Q: What does DFT-r2SCAN give for SnAuLi (space group P6₃/mmc)?
A: The energy of the lowest plasmon mode is 9.63 eV.

Task: estimate the DFT-r2SCAN result for GaZr₂C (space group R3̄m).
Answer: energy of the lowest plasmon mode 16.18 eV and width of the photon-energy range with hyperbolic dispersion 0.00 eV